First-principles data

amorphous indium-gallium oxide (2:1 In:Ga), O atom (bonded to 3 In and 1 Ga; 3.09 Å from the defect) at an O vacancy (charge 0; the missing O was bonded to 1 In and 2 Ga; nearest metals Ga at 1.5 Å, In at 2.1 Å, Ga at 2.1 Å, In at 3.0 Å and In at 3.5 Å) | HSE06 on r2SCAN geometries (remark: such values missed their lab check; a learned potential made the glass) | ¹⁷O quadrupole coupling C_Q (eQV_zz/h) 3.72 MHz
ordered Mg$_{0.75}$Cd$_{0.25}$Te (space group P$\bar{4}$3m), Cu replacing Cd, ordered structure, atoms exchanged with the bulk elements | HSE06 (remark: not checked against measurements) | formation energy with the Fermi level at midgap 1.07 eV | q minimizing the formation energy E$_{f}$(q) at E$_{F}$ = E$_{g}$/2 above the VBM -1 e | defect formation energy at the valence band maximum (q = +1) 1.75 eV | defect formation energy at the valence band maximum (q = 0) 1.76 eV | defect formation energy at the valence band maximum (q = -1) 2.44 eV
amorphous indium-zinc oxide (1:3 In:Zn), O atom (bonded to 1 In and 3 Zn; 2.75 Å from the defect) at an O vacancy (charge +2; the missing O was bonded to 2 In and 2 Zn; nearest metals Zn at 2.1 Å, Zn at 2.5 Å, In at 2.5 Å, Zn at 2.9 Å and In at 2.9 Å) | HSE06 on r2SCAN geometries (remark: such values missed their lab check; a learned potential made the glass; includes a lasting rearrangement of the glass) | ¹⁷O quadrupole coupling C_Q (eQV_zz/h) -2.46 MHz
diffusion of the Al self-interstitial along the coincidence interface of RuAl(110) with Ta-terminated WC-type TaN(0001), matched at 6:10 surface cells, rotated by 24.7°, TaN strained by 1.6% and -0.5% | PBEsol (remark: the same calculation in r2SCAN missed its lab check; an idealized interface; the defect's lowest form includes an antisite, and might come apart; a path might leave an antisite behind) | migration barrier in the easiest direction minus the bulk's, plus the segregation energy -0.66 eV